cubic BaZrO3; MPB, on r²SCAN with the gap of HSE06; min. wavelength for anomalous dispersion (negative β2) in a waveguide 587 nm
Ca3 O7 Ti2 [Cmcm]; MPB, on r²SCAN with the gap of HSE06; min. wavelength for anomalous dispersion (negative β2) in a waveguide 685 nm
Zn3BeTe4 [I-42m]; MPB, on r²SCAN with the gap of HSE06; min. wavelength for anomalous dispersion (negative β2) in a waveguide 715 nm
ordered Mg0.125Cd0.875O [Fm-3m]; MPB, on r²SCAN with the gap of HSE06 (remark: the shortest wavelength that was tried); min. wavelength for anomalous dispersion (negative β2) in a waveguide 1259 nm
Ba1 Ge4 O9 [P-6c2]; MPB, on r²SCAN with the gap of HSE06; min. wavelength for anomalous dispersion (negative β2) in a waveguide 646 nm
La2 O2 Te1 [I4/mmm]; MPB, on r²SCAN with the gap of HSE06; min. wavelength for anomalous dispersion (negative β2) in a waveguide 768 nm
ordered Mg0.5Cd0.5GeAs2 [I-4]; MPB, on r²SCAN+rVV10 with the gap of HSE06; min. wavelength for anomalous dispersion (negative β2) in a waveguide 1253 nm
TiSn2O6 [P42/mnm]; MPB, on r²SCAN with the gap of HSE06; min. wavelength for anomalous dispersion (negative β2) in a waveguide 628 nm